ordered In₀.₇₅Al₀.₂₅N [R3m, #160] (+1.6% biaxial strain in the (0001) plane, other dimensions held) was studied in PBE, where its calculated band gap equals 0.00 eV.